Q: What does r2SCAN+rVV10 give for the reaction pyrrole → NC4H4* + H* (by N-H scission) on bare Cu(111) (0.88 nm² cell)?
A: The Bader atomic charge of the Cu atom taking part in the reaction, at the transition state is 0.09 e, the Bader atomic charge of the N atom taking part in the reaction, at the transition state is -1.15 e and the Bader atomic charge of the H atom taking part in the reaction, at the transition state is 0.04 e.